Computed values

| compound | space group | system | method | remark | result |
|---|---|---|---|---|---|
| Sn$_4$GeTe$_5$(110) surface | I4, no. 79 | 13.9 Å film | DFT-PBEsol | - | electron affinity 3.72 eV |
| tungsten titanium oxide (WTiO$_4$) | P2$_1$, no. 4 | - | PBEsol+DMFT | - | largest lasting moment of a d shell in the paramagnet 0.004 μB; largest instantaneous moment of a d shell 1.155 μB |
| manganese aluminum boride (Mn$_2$AlB$_2$) | P4/mbm, no. 127 | rhenium substitutional on manganese (Re$_{\mathrm{Mn}}$), 1 in 12 | MS0 | doubtful: it includes the strain energy of another functional's geometry | substitution energy -0.29 eV |
| chalcopyrite CuBSe$_2$ | I$\bar{4}$2d, no. 122 | chromium substitutional on copper (Cr$_{\mathrm{Cu}}$), 1 in 8 | DFT-r2SCAN | - | net spin moment of the cell 5.002 μB; largest spin moment on one atom 4.103 μB |
| GeO$_2$(010) surface | Pna2$_1$, no. 33 | 10.8 Å film | DFT-HSE06 | - | mean distance to the nearest neighbour 1.712 Å; distance between the film's outermost nuclei 9.995 Å; shortest distance between two atoms 1.619 Å |
| Ta$_4$W$_2$Mo$_3$ intermetallic | P$\bar{3}$m1, no. 164 | (10$\bar{1}$0) surface, 15.6 Å film | GAM | - | density of states within about 0.2 eV of the Fermi level 0.861 states/eV per atom |
| SrBi2Al2O7 | R32 | - | DFT-HSE06 | - | computed widest gap near the Fermi level 4.678 eV; computed gap between filled and empty levels 4.678 eV |
| YSc$_4$Hf intermetallic | Amm2, no. 38 | (110) surface, 8.3 Å film | SCAN+rVV10 | - | work function 3.30 eV |
| SnSi$_7$C$_2$Ge$_6$ | Imm2, no. 44 | neutral tin-on-silicon antisite (Sn$_{\mathrm{Si}}$) (next to 4 Ge), 32-atom cell | HISS | - | density of states within about 0.4 eV of the Fermi level 0.105 states/eV per atom |
| hafnium molybdenum nitride (HfMoN$_2$) | P$\bar{6}$m2, no. 187 | neutral native hafnium interstitial (Hf$_{\mathrm{i}}$), 32-atom cell | EV93 | - | density of states within about 0.4 eV of the Fermi level 0.376 states/eV per atom |
| Hf$_2$WGa$_2$ intermetallic | P4/mbm, no. 127 | (100) surface, 6.9 Å film | DFT (LDA) | doubtful: it includes the strain energy of another functional's geometry | surface energy 2.63 J/m² |
| LaRu2Sb2 | P4/nmm | neutral Ru vacancy (5-fold site), 30-atom cell, from the pure elements | DFT-r2SCAN | - | formation energy 0.13 eV |